Simulation summary

We ran DFT (PBEsol) on HfNiGa (P-62m) (-3% biaxial strain in the (0001) plane) and found that its average DOS within approximately ±0.2 eV of the Fermi level is 0.490 states/eV per atom, its energy difference ΔE with respect to the unstrained lattice is 10.39 meV atom⁻¹ and its mean biaxial stress (tension positive) is -2.350 GPa.